First-principles data

Li substituting for Cu in L12 PdCu3 (Pm-3m) (1 in 24) was studied in r2SCAN, where its ΔE_sub equals -0.44 eV.
Within MACE-MPA-0 (machine-learned potential), a cadmium-on-silver substitution (Cd_Ag) in Ni₃AgCu₄ (#25) (1-in-4 replacement) is found to have a ΔE_sub of -0.21 eV.
Within r2SCAN-L, Te substituting for S in CdHg2S2Se (Cmc21) (1 in 12) (remark: doubtful: it includes the strain energy of another functional's geometry) is found to have a ΔE_sub of 0.35 eV.
Within MACE-MPA-0 (machine-learned potential), a molybdenum-on-indium substitution (Mo_In) in B2 PdIn (1-in-16 replacement) is found to have a ΔE_sub of 2.35 eV.
A selenium-on-phosphorus substitution (Se_P) in ordered AlP₀.₂₅As₀.₂₅Sb₀.₅ (#38) (1-in-4 replacement) was studied in MACE-MPA-0 (machine-learned potential), where its ΔE_sub equals -0.10 eV.
A nitrogen-on-phosphorus substitution (N_P) in In₆PAs₂Sb₃ (#156) (1-in-4 replacement) was studied in MACE-MPA-0 (machine-learned potential), where its ΔE_sub equals 1.90 eV.
A cadmium-on-antimony substitution (Cd_Sb) in Cu₄InSb (#216) (1-in-4 replacement) was studied in r2SCAN (remark: doubtful), where its ΔE_sub equals -0.88 eV.
Within PBEsol, a nickel-on-rhodium substitution (Ni_Rh) in BaRh₂P₂ (#139) (1-in-10 replacement) is found to have a ΔE_sub of 0.68 eV.
Within r2SCAN+rVV10, Ti substituting for Lu (7-fold site) in Lu3TaO7 (C2221) (1 in 12) is found to have a ΔE_sub of 2.47 eV.
Co substituting for Ni in Sr2NiSi3 (Pmm2) (1 in 4) was studied in MACE-MPA-0 (machine-learned potential), where its ΔE_sub equals 0.48 eV.
Within r2SCAN+D3(BJ), a copper-on-mercury substitution (Cu_Hg) in HgAt₂ (#137) (1-in-8 replacement) is found to have a ΔE_sub of 0.99 eV.
Within PET-OMat-S (machine-learned potential), a bismuth-on-titanium substitution (Bi_Ti) (next to 3 C and 1 N) in Ti₈C₃N₂ (#12) (1-in-16 replacement) is found to have a ΔE_sub of 5.52 eV.
A sodium-on-cadmium substitution (Na_Cd) in AgCdAlTe₃ (#8) (1-in-6 replacement) was studied in PET-OMat-S+D3(BJ) (machine-learned potential), where its ΔE_sub equals -0.42 eV.
Within r2SCAN+SOC, an antimony-on-tin substitution (Sb_Sn) (site 2 of 3) in La₂PdCu₃Sn₄ (#21) (1-in-12 replacement) is found to have a ΔE_sub of -0.09 eV.
Cu substituting for Pd (12-fold site) in La3Pd5Si (C2/m) (1 in 20) was studied in PET-OMat-S (machine-learned potential), where its ΔE_sub equals 1.10 eV.
Within PBEsol, a tellurium-on-sulfur substitution (Te_S) (site 2 of 2) in ordered AgBS₁.₅Se₀.₅ (#5) (1-in-12 replacement) is found to have a ΔE_sub of 1.35 eV.